Computed values

Co-Au-In compound Co2Au3In3 (space group No. 156), +1.5% axial strain in the [0001] direction / rVV10 (remark: doubtful) / energy relative to the unstrained structure 0.287 meV atom⁻¹